Relaxed structures from a DFT study of Zn on Si's site at the 30° Shockley partial in Si (Fd-3m)

They can include metastable forms and reference structures, such as a clean host or a free molecule. Learned potentials proposed many of the starting structures, and made any amorphous part.

The defect in the dipole's cell (Si575Zn, charge -1, net moment 1 μB), relaxed in r2SCAN:
576
Lattice="20.5541 -18.8822 0.9265 19.5229 18.8822 -0.7957 0 0 15.3992" pbc="T T T"
Si 11.991 9.033 -0.323
Si 27.569 9.821 -0.26
Si 16.5 5.89 -0.153
Si 25.387 6.667 -0.168
Si 25.364 9.017 -0.181
Si 14.23 9.819 -0.208
Si 14.249 12.188 -0.192
Si 16.552 3.533 -0.085
Si 23.232 3.528 -0.065
Si 23.176 5.881 -0.121
Si 18.726 6.669 -0.123
Si 18.705 9.026 -0.141
Si 20.93 9.807 -0.134
Si 20.936 12.165 -0.109
Si 23.156 12.949 -0.132
Si 16.492 12.965 -0.123
Si 16.543 15.328 -0.053
Si 23.19 15.306 -0.068
Si 21.023 2.74 -0.043
Si 18.791 16.11 -0.024
Si 12.38 -0.411 0.14
Si 18.917 -0.398 0.083
Si 14.552 0.389 0.068
Si 21.122 0.386 0.065
Si 12.422 -2.779 0.266
Si 25.762 -2.749 0.254
Si 28.072 -6.682 0.398
Si 10.288 -6.036 0.437
Si 10.283 -3.727 0.436
Si 30.307 -3.489 0.426
Si 30.296 -5.861 0.493
Si 8.048 -6.729 0.557
Si 5.875 -2.773 0.67
Si 32.531 -2.709 0.725
Si 5.952 -0.392 0.847
Si 3.788 0.409 0.938
Si 39.541 -0.404 1.068
Si 37.348 0.399 1.111
Si 4.064 2.764 1.161
Si 6.332 3.53 1.242
Zn 32.806 -0.406 1.253
Si 6.376 5.894 1.317
Si 33.125 3.59 1.436
Si 33.133 5.93 1.484
Si 8.626 6.649 1.516
Si 28.707 6.71 1.618
Si 28.69 9.049 1.636
Si 10.874 9.848 1.575
Si 9.186 -0.624 1.717
Si 10.951 2.694 1.679
Si 30.928 2.814 1.688
Si 13.136 5.881 1.678
Si 26.51 5.89 1.744
Si 15.354 9.035 1.73
Si 13.175 3.518 1.761
Si 26.558 3.536 1.8
Si 19.844 5.881 1.811
Si 15.367 6.672 1.756
Si 22.062 6.663 1.803
Si 22.038 9.016 1.787
Si 17.587 9.815 1.779
Si 24.255 9.798 1.752
Si 24.253 12.147 1.774
Si 17.6 12.176 1.803
Si 19.832 12.956 1.824
Si 24.485 0.386 1.948
Si 17.682 2.744 1.863
Si 24.358 2.741 1.859
Si 19.9 3.526 1.87
Si 19.88 15.314 1.893
Si 22.108 16.107 1.88
Si 15.598 -0.4 2.042
Si 22.278 -0.401 1.98
Si 28.848 -0.373 1.982
Si 11.247 0.368 2.037
Si 17.804 0.391 2.005
Si 17.962 -16.114 2.094
Si 20.187 -15.32 2.077
Si 20.179 -3.536 2.113
Si 15.725 -2.755 2.128
Si 22.397 -2.754 2.119
Si 20.239 -12.962 2.15
Si 15.819 -12.161 2.205
Si 22.468 -12.179 2.166
Si 15.821 -9.812 2.23
Si 22.486 -9.819 2.196
Si 18.037 -9.027 2.192
Si 24.717 -9.041 2.242
Si 18.015 -6.674 2.179
Si 24.707 -6.679 2.222
Si 13.57 -5.907 2.243
Si 20.232 -5.89 2.169
Si 13.527 -3.554 2.192
Si 26.906 -3.529 2.22
Si 26.937 -5.893 2.297
Si 9.169 -2.884 2.327
Si 29.127 -2.708 2.287
Si 29.2 -9.851 2.399
Si 11.388 -9.067 2.351
Si 11.375 -6.729 2.372
Si 30.92 0.562 2.386
Si 31.445 -6.652 2.452
Si 6.942 -5.958 2.501
Si 6.96 -3.619 2.545
Si 33.687 -5.868 2.64
Si 33.7 -3.49 2.663
Si 7.257 0.365 2.695
Si 35.975 -2.745 2.792
Si 2.716 -0.406 2.856
Si 0.526 0.399 2.907
Si 36.22 -0.386 3.015
Si 34.064 0.479 3.138
Si 7.478 2.706 3.149
Si 34.209 2.814 3.346
Si 32.03 6.712 3.428
Si 9.748 3.434 3.535
Si 9.753 5.825 3.475
Si 11.991 9.034 3.526
Si 29.806 3.705 3.556
Si 29.791 6.016 3.555
Si 11.988 6.652 3.575
Si 14.227 9.826 3.64
Si 27.584 9.807 3.588
Si 14.319 2.736 3.727
Si 27.664 2.759 3.726
Si 16.495 5.885 3.697
Si 23.186 5.88 3.726
Si 18.722 6.667 3.726
Si 25.397 6.67 3.676
Si 18.705 9.025 3.706
Si 25.37 9.021 3.666
Si 20.93 9.808 3.714
Si 14.242 12.199 3.651
Si 20.942 12.166 3.737
Si 16.485 12.969 3.726
Si 23.166 12.95 3.714
Si 21.031 2.741 3.804
Si 16.545 3.527 3.766
Si 23.24 3.526 3.781
Si 16.526 15.332 3.789
Si 23.212 15.309 3.775
Si 18.774 16.111 3.827
Si 18.959 -0.396 3.921
Si 25.518 -0.401 3.929
Si 14.44 0.386 3.949
Si 21.163 0.388 3.902
Si 27.69 0.391 3.863
Si 21.275 -16.115 3.994
Si 16.893 -15.294 4.047
Si 23.517 -15.321 4.019
Si 19.057 -2.75 4.027
Si 12.228 -0.429 4.046
Si 23.575 -12.962 4.094
Si 16.923 -12.945 4.113
Si 19.14 -12.164 4.085
Si 19.148 -9.81 4.114
Si 21.37 -9.03 4.118
Si 21.35 -6.675 4.103
Si 16.902 -5.892 4.105
Si 23.575 -5.898 4.131
Si 16.849 -3.54 4.052
Si 23.525 -3.542 4.067
Si 12.415 -2.776 4.122
Si 25.744 -2.749 4.106
Si 25.817 -12.186 4.159
Si 12.508 -9.839 4.247
Si 25.844 -9.819 4.181
Si 14.712 -9.031 4.165
Si 14.692 -6.682 4.156
Si 28.094 -6.656 4.248
Si 28.084 -9.037 4.296
Si 10.244 -5.916 4.293
Si 30.331 -5.829 4.342
Si 10.224 -3.555 4.299
Si 30.345 -3.438 4.276
Si 8.045 -6.728 4.408
Si 5.917 -2.793 4.511
Si 32.628 -2.699 4.621
Si 6.133 -0.431 4.634
Si 3.925 0.391 4.74
Si 30.913 0.626 4.799
Si 39.479 -0.403 4.944
Si 32.984 -0.371 5.036
Si 37.281 0.4 4.995
Si 4.084 2.756 4.999
Si 6.346 3.52 5.074
Si 6.386 5.889 5.158
Si 33.129 3.64 5.281
Si 33.135 5.968 5.342
Si 30.93 2.883 5.409
Si 8.631 6.648 5.361
Si 10.875 9.848 5.424
Si 10.924 2.68 5.544
Si 13.127 5.87 5.53
Si 28.699 6.719 5.516
Si 28.688 9.055 5.511
Si 13.16 3.502 5.615
Si 26.549 3.542 5.647
Si 26.503 5.895 5.602
Si 15.361 6.665 5.604
Si 22.064 6.662 5.649
Si 15.352 9.029 5.574
Si 22.038 9.015 5.634
Si 17.586 9.811 5.625
Si 24.254 9.795 5.601
Si 24.249 12.144 5.627
Si 17.604 12.172 5.645
Si 28.967 -0.356 5.729
Si 17.687 2.744 5.708
Si 24.349 2.743 5.718
Si 19.903 3.527 5.717
Si 19.847 5.882 5.657
Si 19.836 12.955 5.668
Si 19.887 15.313 5.731
Si 22.118 16.107 5.717
Si 15.633 -0.401 5.846
Si 17.83 0.392 5.825
Si 24.439 0.389 5.847
Si 20.181 -15.319 5.934
Si 22.244 -0.402 5.864
Si 17.953 -16.116 5.955
Si 20.235 -12.961 6.003
Si 22.464 -12.174 6.019
Si 22.486 -9.814 6.046
Si 18.038 -9.023 6.045
Si 18.013 -6.671 6.034
Si 20.23 -5.89 6.022
Si 13.533 -3.557 6.04
Si 20.175 -3.536 5.966
Si 15.73 -2.755 5.969
Si 22.39 -2.755 5.973
Si 11.092 0.348 5.987
Si 15.826 -12.15 6.054
Si 15.823 -9.803 6.083
Si 24.72 -9.034 6.094
Si 24.714 -6.67 6.07
Si 13.575 -5.91 6.086
Si 26.948 -5.879 6.144
Si 26.917 -3.511 6.064
Si 29.153 -2.691 6.132
Si 29.202 -9.85 6.247
Si 11.388 -9.07 6.177
Si 11.378 -6.733 6.173
Si 31.444 -6.65 6.307
Si 9.143 -2.875 6.305
Si 6.936 -5.961 6.355
Si 6.942 -3.624 6.423
Si 33.689 -5.884 6.502
Si 33.721 -3.513 6.568
Si 2.776 -0.405 6.649
Si 7.095 0.394 6.646
Si 35.988 -2.758 6.661
Si 0.581 0.398 6.709
Si 36.153 -0.393 6.92
Si 9.144 -0.622 6.959
Si 33.945 0.422 7.048
Si 7.449 2.724 7.018
Si 34.159 2.784 7.178
Si 9.746 5.831 7.328
Si 32.027 6.727 7.288
Si 9.733 3.443 7.39
Si 29.852 3.557 7.408
Si 29.828 5.914 7.405
Si 11.985 6.652 7.425
Si 11.992 9.032 7.375
Si 27.568 9.823 7.44
Si 16.501 5.888 7.543
Si 25.386 6.668 7.531
Si 25.363 9.018 7.518
Si 14.232 9.815 7.487
Si 14.255 12.184 7.501
Si 14.333 2.736 7.573
Si 27.663 2.767 7.571
Si 16.553 3.532 7.613
Si 23.231 3.529 7.634
Si 23.175 5.882 7.579
Si 18.727 6.669 7.574
Si 18.705 9.026 7.555
Si 20.93 9.806 7.563
Si 20.937 12.164 7.588
Si 23.157 12.948 7.565
Si 16.498 12.957 7.573
Si 16.554 15.316 7.642
Si 23.191 15.305 7.628
Si 25.63 -0.395 7.747
Si 27.84 0.419 7.661
Si 21.022 2.741 7.657
Si 18.799 16.107 7.673
Si 21.29 -16.116 7.836
Si 12.381 -0.412 7.84
Si 18.914 -0.397 7.785
Si 14.553 0.389 7.767
Si 21.118 0.387 7.768
Si 16.862 -15.317 7.901
Si 23.53 -15.324 7.859
Si 23.581 -12.964 7.937
Si 19.131 -12.174 7.937
Si 16.84 -3.537 7.905
Si 23.532 -3.535 7.914
Si 19.047 -2.75 7.88
Si 16.908 -12.959 7.965
Si 25.824 -12.193 8.003
Si 19.145 -9.816 7.964
Si 25.846 -9.823 8.028
Si 14.707 -9.031 8.018
Si 21.369 -9.032 7.968
Si 14.681 -6.682 8.01
Si 21.354 -6.674 7.952
Si 16.892 -5.89 7.958
Si 23.58 -5.893 7.98
Si 12.422 -2.779 7.965
Si 25.758 -2.746 7.953
Si 12.491 -9.812 8.104
Si 28.084 -9.039 8.145
Si 28.089 -6.658 8.099
Si 10.288 -6.036 8.137
Si 10.283 -3.728 8.136
Si 30.328 -3.441 8.138
Si 30.324 -5.833 8.197
Si 8.047 -6.728 8.257
Si 5.876 -2.775 8.368
Si 32.601 -2.713 8.507
Si 5.956 -0.393 8.542
Si 3.793 0.409 8.63
Si 39.557 -0.408 8.757
Si 37.367 0.396 8.804
Si 4.066 2.764 8.859
Si 6.334 3.53 8.94
Si 32.825 -0.376 8.98
Si 6.378 5.895 9.016
Si 33.12 3.607 9.147
Si 33.133 5.946 9.188
Si 8.627 6.648 9.215
Si 28.701 6.72 9.326
Si 28.687 9.057 9.341
Si 10.876 9.842 9.273
Si 9.186 -0.625 9.415
Si 10.951 2.693 9.378
Si 30.912 2.871 9.372
Si 13.137 5.879 9.376
Si 26.506 5.896 9.447
Si 15.357 9.027 9.425
Si 13.175 3.516 9.459
Si 26.553 3.542 9.502
Si 19.843 5.883 9.511
Si 15.369 6.666 9.452
Si 22.062 6.664 9.504
Si 22.037 9.017 9.487
Si 17.589 9.81 9.477
Si 24.254 9.798 9.452
Si 24.252 12.148 9.474
Si 17.605 12.17 9.502
Si 19.835 12.952 9.522
Si 17.682 2.745 9.563
Si 24.354 2.744 9.561
Si 19.9 3.527 9.57
Si 19.884 15.31 9.592
Si 22.111 16.105 9.578
Si 15.598 -0.399 9.743
Si 22.273 -0.4 9.685
Si 28.835 -0.376 9.662
Si 11.246 0.367 9.736
Si 17.803 0.392 9.707
Si 24.478 0.39 9.654
Si 17.966 -16.117 9.795
Si 20.19 -15.32 9.776
Si 20.24 -12.963 9.85
Si 20.177 -3.535 9.813
Si 15.725 -2.753 9.829
Si 22.394 -2.753 9.818
Si 15.822 -12.158 9.908
Si 22.469 -12.179 9.866
Si 15.821 -9.809 9.931
Si 22.486 -9.819 9.895
Si 18.037 -9.026 9.892
Si 24.719 -9.04 9.942
Si 18.014 -6.674 9.879
Si 24.709 -6.677 9.92
Si 13.569 -5.905 9.944
Si 20.231 -5.89 9.869
Si 13.527 -3.552 9.893
Si 26.903 -3.525 9.918
Si 26.94 -5.889 9.998
Si 9.168 -2.884 10.027
Si 29.128 -2.705 10
Si 30.902 0.609 9.98
Si 29.201 -9.851 10.098
Si 11.386 -9.062 10.057
Si 11.373 -6.725 10.075
Si 31.45 -6.657 10.155
Si 6.941 -5.958 10.201
Si 6.959 -3.619 10.245
Si 33.7 -5.903 10.346
Si 33.742 -3.538 10.415
Si 7.256 0.364 10.394
Si 36.013 -2.773 10.502
Si 2.729 -0.408 10.548
Si 0.545 0.398 10.596
Si 36.298 -0.418 10.721
Si 34.13 0.374 10.822
Si 7.478 2.705 10.848
Si 34.203 2.755 11.019
Si 32.032 6.711 11.136
Si 9.748 3.432 11.234
Si 9.753 5.823 11.174
Si 11.992 9.027 11.226
Si 29.803 3.708 11.268
Si 29.792 6.018 11.258
Si 11.988 6.648 11.274
Si 14.233 9.806 11.337
Si 27.582 9.809 11.294
Si 14.319 2.737 11.427
Si 27.661 2.765 11.428
Si 16.494 5.886 11.397
Si 23.184 5.882 11.428
Si 18.721 6.667 11.427
Si 25.396 6.673 11.38
Si 18.704 9.026 11.408
Si 25.368 9.023 11.368
Si 20.93 9.808 11.414
Si 14.253 12.171 11.355
Si 20.942 12.166 11.439
Si 16.493 12.953 11.428
Si 23.165 12.95 11.415
Si 21.03 2.742 11.505
Si 16.545 3.528 11.467
Si 23.24 3.527 11.484
Si 16.541 15.313 11.508
Si 23.213 15.309 11.476
Si 18.784 16.104 11.53
Si 18.958 -0.395 11.623
Si 25.533 -0.399 11.625
Si 14.439 0.387 11.649
Si 21.163 0.389 11.606
Si 27.71 0.398 11.565
Si 21.279 -16.116 11.692
Si 16.885 -15.319 11.746
Si 23.519 -15.322 11.718
Si 19.056 -2.75 11.728
Si 12.226 -0.428 11.747
Si 16.917 -12.962 11.813
Si 23.576 -12.962 11.793
Si 19.136 -12.174 11.784
Si 19.144 -9.817 11.813
Si 21.367 -9.034 11.817
Si 21.349 -6.677 11.802
Si 16.902 -5.892 11.805
Si 23.574 -5.899 11.83
Si 16.849 -3.539 11.753
Si 23.523 -3.542 11.765
Si 12.414 -2.774 11.823
Si 25.742 -2.749 11.805
Si 25.818 -12.188 11.858
Si 25.844 -9.82 11.88
Si 14.713 -9.03 11.867
Si 14.692 -6.681 11.857
Si 28.093 -6.66 11.948
Si 12.509 -9.838 11.95
Si 28.084 -9.04 11.996
Si 10.243 -5.913 11.995
Si 30.331 -5.839 12.043
Si 10.223 -3.553 12
Si 30.348 -3.449 11.982
Si 8.044 -6.727 12.111
Si 5.916 -2.792 12.212
Si 32.637 -2.729 12.337
Si 6.132 -0.43 12.335
Si 3.924 0.39 12.442
Si 30.966 0.594 12.439
Si 39.517 -0.41 12.635
Si 33.033 -0.405 12.738
Si 37.336 0.393 12.693
Si 4.083 2.754 12.699
Si 6.346 3.518 12.774
Si 6.384 5.886 12.857
Si 33.146 3.595 12.976
Si 33.143 5.936 13.035
Si 30.944 2.848 13.097
Si 8.63 6.644 13.06
Si 10.873 9.84 13.122
Si 10.923 2.681 13.244
Si 13.127 5.87 13.231
Si 28.705 6.71 13.224
Si 28.69 9.05 13.213
Si 13.159 3.503 13.315
Si 26.505 5.895 13.303
Si 15.361 6.664 13.306
Si 15.353 9.027 13.28
Si 22.037 9.016 13.336
Si 17.587 9.809 13.329
Si 24.253 9.796 13.303
Si 24.248 12.145 13.329
Si 29.007 -0.366 13.415
Si 17.686 2.746 13.409
Si 24.353 2.742 13.419
Si 19.903 3.528 13.418
Si 26.552 3.542 13.353
Si 19.846 5.883 13.358
Si 22.063 6.663 13.35
Si 17.605 12.17 13.354
Si 19.836 12.954 13.371
Si 19.889 15.312 13.438
Si 22.119 16.107 13.42
Si 15.632 -0.4 13.547
Si 17.828 0.393 13.526
Si 24.455 0.388 13.547
Si 20.184 -15.319 13.632
Si 22.255 -0.401 13.562
Si 17.96 -16.119 13.655
Si 20.236 -12.961 13.702
Si 22.465 -12.175 13.718
Si 22.486 -9.815 13.745
Si 18.038 -9.027 13.744
Si 18.013 -6.674 13.733
Si 20.23 -5.891 13.722
Si 13.533 -3.557 13.741
Si 20.176 -3.536 13.665
Si 15.73 -2.754 13.67
Si 22.392 -2.755 13.672
Si 11.09 0.349 13.687
Si 15.826 -12.159 13.753
Si 15.822 -9.81 13.781
Si 24.718 -9.036 13.793
Si 24.712 -6.673 13.768
Si 13.575 -5.909 13.786
Si 26.945 -5.884 13.843
Si 26.913 -3.516 13.759
Si 29.148 -2.706 13.832
Si 29.2 -9.856 13.947
Si 11.388 -9.07 13.878
Si 11.378 -6.733 13.873
Si 31.441 -6.662 14.009
Si 9.142 -2.873 14.006
Si 6.934 -5.959 14.056
Si 6.941 -3.622 14.124
Si 33.693 -5.911 14.191
Si 33.715 -3.555 14.28
Si 7.092 0.394 14.349
Si 35.979 -2.763 14.359
Si 2.775 -0.405 14.355
Si 0.581 0.396 14.418
Si 36.193 -0.396 14.587
Si 9.142 -0.621 14.661
Si 7.448 2.724 14.719
Si 34.008 0.375 14.757
Si 34.181 2.743 14.874
Si 9.745 5.831 15.029
Si 32.033 6.711 14.979
Si 9.732 3.443 15.091
Si 29.874 3.518 15.116
Si 29.841 5.884 15.103
Si 11.984 6.653 15.126
Si 14.332 2.737 15.273
Si 27.674 2.758 15.271
Si 25.656 -0.397 15.444
Si 27.876 0.413 15.362
Si 21.287 -16.118 15.537
Si 16.862 -15.315 15.597
Si 23.527 -15.327 15.559
Si 23.578 -12.969 15.637
Si 19.133 -12.172 15.636
Si 16.84 -3.538 15.604
Si 23.535 -3.534 15.613
Si 19.048 -2.751 15.579
Si 16.913 -12.96 15.664
Si 25.818 -12.201 15.703
Si 19.147 -9.816 15.664
Si 25.838 -9.834 15.728
Si 14.707 -9.035 15.716
Si 21.37 -9.031 15.668
Si 14.682 -6.685 15.708
Si 21.356 -6.674 15.652
Si 16.892 -5.892 15.656
Si 23.582 -5.893 15.679
Si 12.494 -9.825 15.798
Si 28.072 -9.055 15.844
